HSE06 hybrid DFT predicts that PbZrO₃ [Amm2] has a calculated lowest direct bandgap of 3.98 eV.
HSE06 with spin-orbit coupling predicts that Cu2HgGeTe2Se2 [C2] has a calculated bandgap energy of 0.30 eV.
r2SCAN meta-GGA predicts that the (20-25) surface of Cr3N2 [R-3c] has a surface energy γ of 1.77 J m-2.
the study of a defect (r2SCAN, against HSE06's band edges) gives F at an interstitial site (Fᵢ) in Ga₄SnO₈ [C2/m] a ΔHf of the defect at EF = E_VBM + Eg/2 in its most favorable growth limit of 2.42 eV and an energy to form the interstitial from its elemental reservoir at a mid-gap Fermi level of -0.27 eV.